Crystal & Symmetry & Method & Result \\
\hline
RhAsS & P213 & at 0 K, r²SCAN+rVV10 & largest clamped Pockels coefficient r 0.29 pm/V; largest clamped n³r 19.5 pm/V; clamped n³r over the permittivity along the field in the best direction 0.98 pm/V \\
KNa3Ta4Si8O28 & P1, #1 & at 0 K, r²SCAN & largest clamped Pockels coefficient r 0.64 pm/V; largest clamped n³r over the permittivity along the field 0.26 pm/V; clamped n³r in the best direction 3.4 pm/V \\
K2Cd6Te7 & P42nm, #102 & at 0 K, r²SCAN+rVV10 & largest clamped Pockels coefficient r 1.67 pm/V; clamped n³r in the best direction 29.9 pm/V; largest clamped n³r over the permittivity along the field 2.79 pm/V \\
AlPSe4 & I-4, #82 & at 0 K, r²SCAN & largest clamped Pockels coefficient r 5.44 pm/V; largest clamped n³r over the permittivity along the field 9.73 pm/V; clamped n³r in the best direction 76.6 pm/V \\
ordered In0.5Al0.5N & Pna21, #33 & at 0 K, r²SCAN & largest clamped Pockels coefficient r 1.52 pm/V; largest clamped n³r over the permittivity along the field 1.82 pm/V; clamped n³r in the best direction 20.3 pm/V \\
Na2PrAsSeS3 & P21, #4 & at 0 K, r²SCAN+rVV10 & largest clamped Pockels coefficient r 10.25 pm/V; largest clamped n³r 159.9 pm/V; clamped n³r over the permittivity along the field in the best direction 10.80 pm/V \\
LaAlN2 & P212121, #19 & at 0 K, PBEsol & largest clamped Pockels coefficient r 1.40 pm/V; largest clamped n³r 25.9 pm/V; largest clamped n³r over the permittivity along the field 1.43 pm/V \\
rock salt GeS & - & at 0 K, the Pockels tensor & largest clamped Pockels coefficient r 0.00 pm/V; clamped n³r over the permittivity along the field in the best direction 0.00 pm/V; largest clamped n³r 0.00 pm/V \\
Ba4In2O7 & Cmcm & at 0 K, the Pockels tensor & largest clamped Pockels coefficient r 0.00 pm/V; clamped n³r over the permittivity along the field in the best direction 0.00 pm/V; largest clamped n³r 0.00 pm/V \\
BeHfN2 & P3m1, #156 & at 0 K, r²SCAN & largest clamped Pockels coefficient r 2.77 pm/V; largest clamped n³r over the permittivity along the field 1.27 pm/V; clamped n³r in the best direction 47.4 pm/V \\
LaCuSe2 & P3m1 & at 0 K, r²SCAN & largest clamped Pockels coefficient r 5.99 pm/V; clamped n³r in the best direction 147.2 pm/V; largest clamped n³r over the permittivity along the field 9.03 pm/V \\
LiBa2InTe3 & P63mc, #186 & at 0 K, r²SCAN+rVV10 & largest clamped Pockels coefficient r 1.52 pm/V; largest clamped n³r 31.1 pm/V; clamped n³r over the permittivity along the field in the best direction 2.22 pm/V \\
brownmillerite Ca2Al2O5 & - & at 0 K, r²SCAN & largest clamped Pockels coefficient r 1.11 pm/V; clamped n³r in the best direction 6.3 pm/V; largest clamped n³r over the permittivity along the field 0.44 pm/V \\
Li2Cd3Te4 & P-43m & at 0 K, r²SCAN+rVV10 & largest clamped Pockels coefficient r 4.43 pm/V; clamped n³r in the best direction 72.8 pm/V; largest clamped n³r over the permittivity along the field 7.58 pm/V \\
Be4TeO7 & F-43m, #216 & at 0 K, r²SCAN & largest clamped Pockels coefficient r 0.69 pm/V; clamped n³r in the best direction 3.9 pm/V; largest clamped n³r over the permittivity along the field 0.54 pm/V \\
RbTiO(NO3)3 & P21, #4 & at 0 K, r²SCAN+rVV10 & largest clamped Pockels coefficient r 38.20 pm/V; largest clamped n³r 172.9 pm/V; clamped n³r over the permittivity along the field in the best direction 22.72 pm/V \\
Ba2Al6SnTe12 & C2 & at 0 K, r²SCAN & largest clamped Pockels coefficient r 24.47 pm/V; clamped n³r in the best direction 429.4 pm/V; largest clamped n³r over the permittivity along the field 18.65 pm/V \\
InGaSe3 & R3m, #160 & at 0 K, r²SCAN+rVV10 & largest clamped Pockels coefficient r 12.15 pm/V; largest clamped n³r 246.0 pm/V; clamped n³r over the permittivity along the field in the best direction 27.63 pm/V \\
Na2MgZnP2 & Pna21 & at 0 K, r²SCAN & largest clamped Pockels coefficient r 2.35 pm/V; clamped n³r in the best direction 48.1 pm/V; largest clamped n³r over the permittivity along the field 2.73 pm/V \\
NdLuF6 & Pmc21, #26 & at 0 K, r²SCAN & largest clamped Pockels coefficient r 1.23 pm/V; clamped n³r in the best direction 5.2 pm/V; largest clamped n³r over the permittivity along the field 0.38 pm/V \\
Sb2S5 & P21/c, #14 & at 0 K, the Pockels tensor & largest clamped Pockels coefficient r 0.00 pm/V; clamped n³r over the permittivity along the field in the best direction 0.00 pm/V; largest clamped n³r 0.00 pm/V \\
MgSiAs2 & Pna21 & at 0 K, r²SCAN & largest clamped Pockels coefficient r 2.00 pm/V; clamped n³r in the best direction 51.5 pm/V; largest clamped n³r over the permittivity along the field 4.68 pm/V \\
ZnAuPS4 & I-4, #82 & at 0 K, r²SCAN+rVV10 & largest clamped Pockels coefficient r 3.96 pm/V; clamped n³r in the best direction 76.2 pm/V; largest clamped n³r over the permittivity along the field 6.38 pm/V \\
Li8Mg4Hg3CdP8 & P-4, #81 & at 0 K, r²SCAN & largest clamped Pockels coefficient r 8.67 pm/V; clamped n³r in the best direction 225.4 pm/V; largest clamped n³r over the permittivity along the field 12.96 pm/V \\